First-principles data

| Compound | Symmetry | Functional | Result |
|---|---|---|---|
| CsNaSnO3 | Cmcm | r2SCAN+rVV10 | formation enthalpy -1.85 eV atom⁻¹ |
| NiFe2SnS6 | P-3m1 | DFT (r2SCAN) | mean atomic volume 20.7 Å³ per atom |